When a defect pair of Li on the Ga site and the Li interstitial in wurtzite GaN (P6_3mc, hexagonal) (charge 0, spin 1/2, about Cs symmetry, nucleus: Ga with 4 N at 1.94 to 1.95 Å, 4.37 Å from the atom with the most spin, mean of 2 alike) is calculated with r2SCAN on HSE06 geometries (remark: the isotropic part lacks core polarization; in a test radical the isotropic part was over 25% off the all-electron value), the isotropic ⁶⁹Ga hyperfine coupling a is -11.9 MHz and the axial ⁶⁹Ga hyperfine coupling b (A∥ = a + 2b) is 0.86 MHz.